{"formula": "TaIr₃Al₂", "sg": "#123", "xc": "r2SCAN", "single-crystal elastic constant C33 [GPa]": 430.4, "single-crystal elastic constant C44 [GPa]": 159.5, "isotropic Poisson ratio (VRH)": 0.274, "aggregate compressional wave velocity V_P [km/s]": 5.411, "transverse sound velocity v_t of the polycrystalline aggregate [km/s]": 3.021, "Debye temperature Θ_D from the average sound velocity [K]": 413.2}